Computed values

## MgO (Fm-3m), +2.4% biaxial strain in the (111) plane
LDA results
calculated band gap Eg: 4.5 eV
experiment: unstrained MgO (Fm-3m): band gap 7.7 eV (approximate)

## C54 titanium disilicide
PBEsol results
calculated band gap Eg: 0.0 eV
experiment: band gap 0 eV (face-centred orthorhombic, a metal, no gap)

## Mg4Se3S (Pm-3m)
PBE0@PBE results
calculated band gap Eg: 3.4 eV

## AsCu4P3Zn4 (P-43m, #215), biaxially strained by +3% in the (001) plane
PBEsol results
calculated band gap Eg: 0.0 eV